[DFT-r2SCAN] diffusion of the N vacancy along the (10-11) twin boundary in WC-type TaN (remark: not checked against measurements): segregation energy from the same defect in bulk TaN (negative if bound) = -1.36 eV